{"formula": "As1 Ga4 P1 Sb2", "sg": "Amm2, orthorhombic", "case": "at a pressure of 1 GPa", "xc": "PBEsol", "reflectance at 589 nm [%]": 41.21, "refractive index at 589 nm": 4.243, "extinction coefficient at 589 nm": 1.175, "refractive index at 193 nm": 0.920, "extinction coefficient at 193 nm": 2.508}